First-principles data

compound	symmetry	system	functional	theoretical E_gap [eV]
LaRuSn	P4/nmm	-	HSE12s	0.00
cubic Hf₃TaO	Pm-3m, No. 221	uniaxial [110] strain of +1.5%	HISS+SOC	0.00
TiTa3N4	P-6m2	on the lattice of TiMo3N4	HSEsol	0.00
SrAg6F8	R-3	-3% uniaxial strain along [1-100]	r2SCAN	1.13